First-principles data

1. Ga2AlAsSb2 (space group Imm2), (010) surface, 8.6 Å film: PBE electron affinity 3.9 eV
2. PbFCl-type calcium hydride bromide, freestanding sheet, 3-layer: PBE+D3 electron affinity 2.8 eV
3. NaAuTe(11-20) (space group P6_3/mmc), 9.4 Å thin film: MS2 electron affinity 3.2 eV
4. Sn2SiGe3(11-20) (space group P3m1), H-terminated 8.4 Å slab: PBEsol electron affinity 3.6 eV
5. scheelite-type barium tungstate(001), 12.9 Å thin film: HSE06@PBE electron affinity 1.9 eV
6. In3PAs2(11-20) (space group P3m1), 8.6 Å thin film: AM05 electron affinity 3.9 eV
7. Al5GaN6 (space group P31m), (10-10) surface, 14.1 Å film: HSE06 electron affinity 2.4 eV
8. rutile titanium dioxide(001) (space group P4_2/mnm), 4.4 Å thin film: HSE06 electron affinity 3.2 eV [experiment: TiO2 (rutile, P42/mnm): electron affinity 4 eV (single crystal, vacuum-reduced n-type, derived using Au work function 4.9 eV, Au Schottky barrier height)]
9. BiSbSeTe2, sheet: WC electron affinity 4.6 eV
10. CdHgZn3S5(11-20) (space group R3m), 3.9 Å thin film: PBE electron affinity 3.3 eV
11. SnGe (space group F-43m), (110) surface, 6.5 Å film, hydrogen-capped: PBE electron affinity 3.7 eV
12. Na2ClBr (space group R-3m), (11-20) surface, 15.9 Å film: PBE+D4 electron affinity 2.0 eV
13. Au2O3 (space group Fdd2), (010) surface, 12.8 Å film: PBEsol electron affinity 6.3 eV
14. Si3C2Ge(110) (space group C222_1), 4.5 Å thin film: PBEsol electron affinity 4.2 eV
15. In2SeS, neutral vacant S site in a sheet, 36-atom simulation cell: PBE+D3 (remark: doubtful) electron affinity 4.8 eV
16. Ge2SSe (space group Pmc2_1), freestanding sheet, 2-layer: rev-vdW-DF2 (remark: doubtful) electron affinity 3.6 eV